{"compound": "CCHCHCHCC adsorbed on the Ir(211) surface", "method": "rev-vdW-DF2", "shortest C-Ir distance (adsorbate C, surface Ir) [Å]": 2.00, "length of the longest C-C bond within the adsorbed species [Å]": 1.46, "longest intra-adsorbate C-H bond length [Å]": 1.10}
{"compound": "Hacac adsorbed on Si-terminated IrSi(011) (axes b < a < c)", "system": "Hacac: acetylacetone (enol)", "method": "rev-vdW-DF2", "shortest C-Ir distance (adsorbate C, surface Ir) [Å]": 2.21, "shortest O-Si distance (adsorbate O, surface Si) [Å]": 1.72, "shortest C-Si distance (adsorbate C, surface Si) [Å]": 2.10, "length of the longest C-C bond within the adsorbed species [Å]": 1.53, "longest intra-adsorbate C-O bond length [Å]": 1.48}
{"compound": "CH on the Al/Ir-terminated (110) surface of IrAl", "method": "rev-vdW-DF2", "shortest C-Ir distance (adsorbate C, surface Ir) [Å]": 1.97, "intra-adsorbate C–H bond length [Å]": 1.10}